First-principles data

rutile O2Sn, Sn-site Y (Y_Sn), charge +1, spin 1, about C2v symmetry, nucleus: Sn with 6 O at 2.04 to 2.08 Å, 4.76 Å from the atom with the most spin, mean of 4 alike by DD-PBE0 on HSE06 geometries (remark: the isotropic part lacks core polarization) -> isotropic ¹¹⁹Sn hyperfine coupling a 9.34 MHz, axial ¹¹⁹Sn hyperfine coupling b (A∥ = a + 2b) -0.51 MHz